Computed values

| Compound | Symmetry | System | Method | Remark | Result | experimental value |
|---|---|---|---|---|---|---|
| tetragonal GaCd2AgSe4 | #121 | Al_Ga defect, site fraction 1/5 | DFT (PBEsol) | - | substitution energy E_sub -0.67 eV | - |
| orthorhombic SnHfGeSiO8 | #44 | - | DFT (PBEsol) | - | incompressibility 217 GPa | - |
| orthorhombic NbZr3C4 | #65 | Hf_Zr defect (site 1 of 2), site fraction 1/12 | DFT (PBEsol) | - | substitution energy E_sub -0.08 eV | - |
| orthorhombic-II hafnium dioxide | - | Mn_Hf defect, site fraction 1/8 | DFT (r2SCAN) | - | substitution energy E_sub 6.29 eV | - |
| Nb2CuZn3 | P63/mmc | Al substituting for Zn, 1 in 18 | N12 | doubtful: it includes the strain energy of another functional's geometry | substitution energy E_sub -0.79 eV | - |
| monoclinic CdAg2O4 | #15 | - | hybrid DFT (HSE06) | - | lattice parameter a 5.905 angstrom; c lattice constant 9.984 angstrom | - |
| rhombohedral BiKSSe | #160 | - | DFT (PBEsol) | - | electron effective mass 0.20 mₑ | - |
| rhombohedral gallium(III) phosphide | #166 | (0001)-oriented surface, 19.1 Å thick film | hybrid DFT (HSE06) | - | calculated electronic band gap 0.00 eV | bulk GaP (zincblende, F-43m): band gap = 2.25 eV (indirect) |
| Th3P4-type La3Te4 | - | Br_Te defect, site fraction 1/16 | DFT (r2SCAN) | - | substitution energy E_sub -0.02 eV | - |
| BiSnSbTe4 | - | neutral V_Sn defect (site 2 of 2) in a sheet, 28-atom supercell | hybrid DFT (HSE06) | - | calculated widest DOS gap near the Fermi level EF 0.838 eV; calculated energy of the lowest unoccupied state relative to the highest occupied state 0.000 eV | - |
| tetragonal NiCoScGe2 | #119 | (100)-oriented surface, 3.8 Å thick film | HSEsol | doubtful | net spin moment 0.40 μB/atom | - |
| trigonal ZnMgSrF6 | #149 | - | SevenNet-0 (machine-learned potential) | - | E_f -3.24 eV/atom | - |